{"compound": "amorphous Si12Ge8Se56.8S23.2", "method": "HSE06", "remark": "a learned potential made the glass", "theoretical band gap Eg excluding band-tail states [eV]": 2.61}
{"compound": "amorphous Ge32Sb10Te58", "method": "HSE06", "remark": "a learned potential made the glass", "theoretical band gap Eg excluding band-tail states [eV]": 1.11}
{"compound": "amorphous As48Si11.5Se40.5", "method": "HSE06", "remark": "a learned potential made the glass", "theoretical band gap Eg excluding band-tail states [eV]": 2.13}
{"compound": "glassy Ge11.5As39Te37.1Se12.4 (at.%)", "method": "HSE06", "remark": "a learned potential made the glass", "theoretical band gap Eg excluding band-tail states [eV]": 1.53}